Computed values

Crystal  Symmetry  System  Functional  Remark  DOS near EF (about ±0.4 eV) [states/eV per atom]
TaSeTe  R3m  -  r2SCAN+rVV10  doubtful  0.640
SnCSi4  Cm  -  LDA  -  0.161
PtPBr  P3m1  Ge at the P position, 1 out of 9  r2SCAN+rVV10  -  0.168
BaReO3  Pm-3m  Nb at the Re position, doped with 25% niobium  WC  -  0.468